At the HSE06+SOC level, As for Ge in plane 2 (site 3, with 1 Ge and 3 Si as neighbours) at a contact of amorphous Ti0.50(Si,Ge)0.50 on Si0.5Ge0.5, sample 11 shows a ΔE_seg (bulk reference) of -0.724 eV and a change in electron Schottky barrier height of -0.775 eV.
According to the mean of r2SCAN and BEEF-vdW, O/Ni(111) at +4.2% strain has an oxygen adsorption energy (θ = 1/4 ML) of -2.55 eV, a differential Ead of O (θ from 1/4 to 1/2 ML) of -1.78 eV, a differential adsorption energy of oxygen on going from 1/2 to 1 monolayer of -0.396 eV, a ν(O–surface) at 1/4 ML coverage of 456 cm-1 and an energy to exchange the top two layers with adsorbed oxygen of 0.00 eV per atom.
According to MP2 (Psi4), the insertion of BCl into H3Si-SiH2Cl has an activation barrier for insertion of 13.40 kJ/mol, a product energy relative to separated reactants of -234.48 kJ/mol and a singlet–triplet splitting of the attacking species of 217.95 kJ/mol.
At the PET-MAD (a learned potential, unrelaxed) level, S for Ge in the film (site 8, with 9 Ti as neighbours) at a contact of amorphous Ti0.62(Si,Ge)0.38 on Si0.5Ge0.5, sample 3 shows a ΔE_seg (bulk reference) of -2.67 eV.